DFT results

Formula; Symmetry; Theory; Result
AgNbS2; R-3m, rhombohedral; r2SCAN+rVV10; "density 6.07 g/cm³; cohesive energy 4.94 eV/atom; states at Fermi level 0.056 per eV per atom"
SrRhSb; P-6m2, hexagonal; LDA; "density 6.93 g/cm³; states at Fermi level 0.88 per eV per atom"